{"formula": "F5HgV", "sg": "C2/c", "xc": "PBE+U", "lattice constant a [Å]": 9.212, "lattice constant b [Å]": 6.735, "lattice constant c [Å]": 7.896, "β of the conventional cell [°]": 115.7}
{"formula": "Bi3CsSn4", "sg": "P4/mmm", "xc": "PET-OMat-S (machine-learned potential)", "volume [Å³ per atom]": 38}
{"formula": "Al2BiSb", "sg": "R-3m", "xc": "PET-OMat-S (machine-learned potential)", "lowest optical phonon at the zone centre (negative if imaginary) [cm⁻¹]": 56.24}
{"formula": "F6GaTl", "sg": "R-3", "xc": "vdW-DF-cx", "mean electron effective mass [electron masses]": 0.56}